Computed values

When a P substitutional on Al (PAl) in monoclinic InAl7N8 in Cm, No. 8 (an ordered alloy, on the 2a site with 4 N neighbours at a mean 1.91 Å) is calculated with r²SCAN, the distance from the P atom to its nearest neighbour, N (charge -2) is 1.86 Å and the displacement of the P atom from the lattice site (charge -2) is 0.69 Å.